crystal  system  functional  remark  ΔE_seg from a bulk Mo interstitial site (negative = attractive) [eV]
B impurity at the Sigma 3 (112) symmetric tilt boundary about [1-10] in bcc Mo  most stable interstitial segregation site, A = 0.73 nm² per solute atom  r2SCAN  this method missed its lab check  -1.32